Calculated properties

ordered GaTe₀.₅S₀.₅, free-standing 2D crystal
functional: r²SCAN
electron affinity χ: 4.07 eV